{"compound": "Pd4Ni2Si3(0 1 0)", "space_group": "No. 38", "system": "5.3 Å thick", "method": "MACE-MPA-0 (machine-learned potential)", "γ_surf [J/m²]": 1.7}
{"compound": "ordered SnS0.5Se0.5(11-20)", "space_group": "No. 166", "system": "6.2 Å thick", "method": "PBEsol", "γ_surf [J/m²]": 0.6}
{"compound": "marcasite RuP2(1 0 0)", "system": "12.8 Å thick", "method": "PBE+D2", "remark": "doubtful: it includes the strain energy of another functional's geometry", "γ_surf [J/m²]": 2.9}
{"compound": "ZrTaC2", "space_group": "P4/mmm", "system": "(110) surface, 4.6 Å film", "method": "PET-MAD-S 1.6 (machine-learned potential)", "γ_surf [J/m²]": 1.8}
{"compound": "ZrS2(0 0 1)", "space_group": "No. 14", "system": "12.4 Å thick", "method": "PBEsol", "γ_surf [J/m²]": 0.9}
{"compound": "alpha-CuGaO2(11-20)", "system": "4.5 Å thick", "method": "optB88-vdW", "remark": "doubtful: it includes the strain energy of another functional's geometry", "γ_surf [J/m²]": 1.3}
{"compound": "Mo3InTe3", "space_group": "P63/m", "system": "(0001) surface, 4.6 Å film", "method": "r²SCAN", "γ_surf [J/m²]": 0.8}
{"compound": "W3SiGe5(0 1 0)", "space_group": "No. 42", "system": "21.2 Å thick", "method": "r²SCAN", "remark": "doubtful: it includes the strain energy of another functional's geometry", "γ_surf [J/m²]": 1.8}
{"compound": "Ga2AsP", "space_group": "Cm", "system": "(010) surface, 17.6 Å film", "method": "PBE", "remark": "doubtful: it includes the strain energy of another functional's geometry", "γ_surf [J/m²]": 0.6}
{"compound": "MgMnS2", "space_group": "Cm", "system": "(010) surface, 5.5 Å film", "method": "PBE", "remark": "not the ground state", "γ_surf [J/m²]": 0.6}
{"compound": "TiNi2Al(1 1 0)", "space_group": "No. 225", "system": "8.3 Å thick", "method": "PBEsol", "remark": "doubtful: it includes the strain energy of another functional's geometry", "γ_surf [J/m²]": 2.1}
{"compound": "MgO", "space_group": "Fm-3m", "system": "(110) surface, 14.9 Å film", "method": "r²SCAN", "remark": "doubtful: it includes the strain energy of another functional's geometry", "γ_surf [J/m²]": 2.5, "measured": "MgO (Fm-3m): mean surface energy 1 J/m² (298 K, in vacuum or inert gas)"}
{"compound": "HfTaB2", "space_group": "P4/mmm", "system": "(110) surface, 9.3 Å film", "method": "r²SCAN", "γ_surf [J/m²]": 2.3}
{"compound": "IrSbTe", "space_group": "Pca21", "system": "(100) surface, 6.4 Å film", "method": "revPBE", "remark": "doubtful: it includes the strain energy of another functional's geometry", "γ_surf [J/m²]": 0.8}
{"compound": "C54 TiSi2(0 1 0)", "space_group": "No. 70", "system": "10.3 Å thick", "method": "PBE", "γ_surf [J/m²]": 1.9}
{"compound": "Cu", "space_group": "Fm-3m", "system": "(001) surface, 3.6 Å film", "method": "r2SCAN+rVV10", "γ_surf [J/m²]": 2.0, "measured": "Cu (Fm-3m): mean surface energy 1.65 J/m² (solid-vapour)"}